compound & space group & theory & remark & result \\
\hline
Nd3NiGaSe7 & P6_3, No. 173 & r2SCAN & - & elastic stiffness C11 84.6 GPa; elastic stiffness C12 28.1 GPa; elastic stiffness C13 41.5 GPa; elastic stiffness C33 82.5 GPa; elastic stiffness C44 29.0 GPa \\
ScZr2NiAu2Al3 & Amm2, No. 38 & r2SCAN & - & elastic stiffness C11 167 GPa; elastic stiffness C12 123 GPa; elastic stiffness C13 117 GPa; elastic stiffness C22 193 GPa; elastic stiffness C23 86.8 GPa; elastic stiffness C33 208 GPa \\
B2 TiPt & Pm-3m & r2SCAN & elastically unstable & elastic stiffness C11 181 GPa; elastic stiffness C12 210 GPa; elastic stiffness C44 49.5 GPa \\
BaPt2S4 & P2_1/m, No. 11 & r2SCAN & - & elastic stiffness C46 -3.3 GPa \\